First-principles data

acetic acid adsorbed on bare Ge(100), with buckled dimers (p(2×2)) (molecularly adsorbed at 0.78 per nm²) was studied in r2SCAN+rVV10 (remark: this method missed its lab check), where its adsorption energy (negative if bound) equals -1.00 eV.
Within harmonic transition-state theory on rev-vdW-DF2, the decomposition of surface-bound H2 to 2 surface-bound hydrogen atoms on the Mo(111) facet (remark: this method missed its lab check on barriers) is found to have a log10(kf/s⁻¹) at 200 °C of 12.6, a log10(kf/s⁻¹) at 300 °C of 12.6, a log10(kf/s⁻¹) at 400 °C of 12.7, a base-10 logarithm of the per-site reverse rate constant in s⁻¹ at 300 °C and unit coverages of 4.7 and a log₁₀ of the surface reaction probability per collision from the gas phase at 300 °C of -0.4.